| formula | symmetry | method | result |
|---|---|---|---|
| C₁₂H₁₄O₂S | P1̄ | DFT (r2SCAN) | r2SCAN E_g w/o SOC 3.67 eV |
| Y₂Ga₉Sn | P4/mmm | DFT (r2SCAN) | interband contribution to ε_2 at 0.5 eV 155; interband contribution to ε_2 at 0.75 eV 117; interband contribution to ε_2 at 1 eV 75; interband contribution to ε_2 at 1.25 eV 73; interband contribution to ε_2 at 1.5 eV 57; interband contribution to ε_2 at 2 eV 29 |
| SrMn₃I₈ | R3̄m | r2SCAN+U+rVV10 | mean Sr Bader volume 19.1 Å³; mean Mn Bader volume 14.1 Å³; mean I Bader volume 47.2 Å³ |
| Er₃Ag₃Ga₈ | Immm | DFT (r2SCAN) | ΔE_f -0.49 eV/atom |
| NiZn₈ | I4/mmm | DFT (r2SCAN) | V_zz(Ni) 0.62 ×10²¹ V/m²; electric field gradient asymmetry η at the nickel nucleus 0.00; absolute value of eQV_zz/h at the nickel nucleus 2.42 MHz; maximum nickel nuclear quadrupole resonance (NQR) frequency 1.21 MHz |
| RbBi3S5 | Pnma | r2SCAN+rVV10 | mean Rb Bader volume 29.3 Å³; mean Bi Bader volume 22.5 Å³; mean S Bader volume 31.0 Å³ |
| RbScSnCl₆ | P312 | hybrid DFT (HSE06) | calculated minimum direct band gap 4.22 eV; calculated band gap with SOC 4.15 eV; calculated minimum direct band gap with spin-orbit coupling 4.15 eV |
| HfSnSb | P4/nmm | DFT (r2SCAN) | cell volume per atom 23.6 Å³ per atom |